tetragonal BaS<sub>3</sub>(001) with a monoclinic YTaO<sub>4</sub>(11-1) overlayer, coincidence cell 2 by r2SCAN+rVV10 with HSE06 band edges → barrier height for holes going from YTaO<sub>4</sub> to BaS<sub>3</sub> -1.90 eV, barrier height for electrons going from BaS<sub>3</sub> to YTaO<sub>4</sub> 1.28 eV
tetragonal BaTiO<sub>3</sub>(100) with a tetragonal AgLaOS(102) overlayer by r2SCAN+rVV10 with HSE06 band edges → barrier height for holes going from AgLaOS to BaTiO<sub>3</sub> 1.53 eV, barrier height for electrons going from BaTiO<sub>3</sub> to AgLaOS 0.636 eV
ZrS3 on In2Se3-tet by HSE06 with r2SCAN's spin-orbit shift → calculated band gap E<sub>g</sub> of In<sub>2</sub>Se<sub>3</sub>-tet 1.50 eV, calculated band gap E<sub>g</sub> of ZrS<sub>3</sub> 2.01 eV
rhombohedral CdCN<sub>2</sub>(01-12) with a cubic Rb<sub>2</sub>TeCl<sub>6</sub>(100) overlayer, coincidence cell 2 by r2SCAN+rVV10 with HSE06 band edges → barrier height for holes going from Rb<sub>2</sub>TeCl<sub>6</sub> to CdCN<sub>2</sub> -0.755 eV, barrier height for electrons going from CdCN<sub>2</sub> to Rb<sub>2</sub>TeCl<sub>6</sub> -1.28 eV
α-Al(100) on a defect chalcopyrite ZnAl<sub>2</sub>Se<sub>4</sub>(100) substrate by r2SCAN+rVV10 → shortest distance across the interface 2.42 Å, interface dipole -1.34 eV
orthorhombic Pt<sub>2</sub>Ge<sub>3</sub>(100) on top of tetragonal InGaSb<sub>2</sub>(100) [zincblende (110)] by r2SCAN+rVV10 with HSE06 band edges (remark: this method failed a lab check: a barrier's change between two metals on one substrate) → Φ<sub>Bn</sub> -0.0189 eV, Φ<sub>Bp</sub> 0.131 eV
orthorhombic SiS<sub>2</sub>(010) on an orthorhombic PbBi<sub>2</sub>S<sub>4</sub>(001) substrate by r2SCAN+rVV10 → work of separation 0.221 J m⁻², shortest distance across the interface 3.39 Å, interface dipole -0.202 eV
trigonal SrMg<sub>2</sub>N<sub>2</sub>(0001) with a rhombohedral BiI<sub>3</sub>(0001) overlayer by r2SCAN+rVV10 with HSE06 band edges → barrier height for holes going from BiI<sub>3</sub> to SrMg<sub>2</sub>N<sub>2</sub> -2.17 eV, barrier height for electrons going from SrMg<sub>2</sub>N<sub>2</sub> to BiI<sub>3</sub> -3.11 eV
Pnma YAlO3(100) on R-3 MnTiO3(10-14) by r2SCAN+rVV10 → work of separation 2.18 J m⁻², shortest distance across the interface 1.96 Å, interface dipole -0.408 eV
hexagonal YSi<sub>2</sub>(10-10) on top of cubic SrO(100) by r2SCAN+rVV10 with HSE06 band edges (remark: this method failed a lab check: a barrier's change between two metals on one substrate) → Φ<sub>Bn</sub> 2.46 eV, Φ<sub>Bp</sub> 2.31 eV
P63/mmc Ti2AlN(0001) on Cmcm ZrSi2(010), fit 2 by r2SCAN+rVV10 → work of separation 5.59 J m⁻², shortest distance across the interface 2.57 Å, work function of Ti<sub>2</sub>AlN minus that of ZrSi<sub>2</sub> -0.568 eV
cubic ScF<sub>3</sub> by r2SCAN meta-GGA → magnetic moment per atom 0.00 μB/atom
rhombohedral Al<sub>4</sub>C<sub>3</sub>(0001) with a trigonal MgAl<sub>2</sub>C<sub>2</sub>(0001) overlayer by r2SCAN+rVV10 with HSE06 band edges → barrier height for holes going from MgAl<sub>2</sub>C<sub>2</sub> to Al<sub>4</sub>C<sub>3</sub> 0.837 eV, barrier height for electrons going from Al<sub>4</sub>C<sub>3</sub> to MgAl<sub>2</sub>C<sub>2</sub> 1.22 eV
Fe3Ge [Fm-3m], (331) surface by r2SCAN meta-GGA (remark: perhaps lowered by a distortion) → surface formation energy 1.67 J m⁻²
Pm-3m LaZn(110) on Fd-3m YPt2(110) by r2SCAN+rVV10 → work of separation 2.93 J m⁻², shortest distance across the interface 2.49 Å, work function of LaZn minus that of YPt<sub>2</sub> -1.22 eV
body-centered cubic Nb(110) on top of tetragonal Zn<sub>3</sub>P<sub>2</sub>(100) by r2SCAN+rVV10 with HSE06 band edges (remark: this method failed a lab check: a barrier's change between two metals on one substrate) → Φ<sub>Bn</sub> 0.776 eV, Φ<sub>Bp</sub> 0.396 eV
monolayer SnSe<sub>2</sub> stacked on monolayer HfNI by r2SCAN+rVV10 with HSE06 band edges (remark: this method failed a lab check: barrier for holes) → barrier height for holes going from HfNI to SnSe<sub>2</sub> 1.28 eV
hexagonal TaB<sub>2</sub>(10-11) on a hexagonal InGaO<sub>3</sub>(0001) substrate by r2SCAN+rVV10 → shortest distance across the interface 1.44 Å, interface dipole -0.178 eV
hexagonal NbN(10-10) on a rhombohedral CaCN<sub>2</sub>(01-12) substrate, coincidence cell 2 by r2SCAN+rVV10 → shortest distance across the interface 2.07 Å, interface dipole 1.84 eV
α-W(110) on a β-BiF<sub>3</sub>(101) substrate by r2SCAN+rVV10 → shortest distance across the interface 2.00 Å, interface dipole -0.473 eV
CuPd(110) deposited on Sr-terminated orthorhombic perovskite-structured SrSnO<sub>3</sub>(010) by r2SCAN+rVV10 with HSE06 band edges → Φ<sub>Bn</sub> 0.821 eV
Mn<sub>4</sub>FeGe<sub>3</sub> [P-31m] by r2SCAN meta-GGA → V/N 13.9 Å^3/atom
cubic TiRu(100) on a scheelite ZrGeO<sub>4</sub>(001) substrate by r2SCAN+rVV10 (remark: this method failed a lab check: work of separation) → work of separation 2.88 J m⁻²
B2 PrHg(110) on a cubic BN(110) substrate by r2SCAN+rVV10 (remark: this method failed a lab check: work of separation) → work of separation 1.19 J m⁻²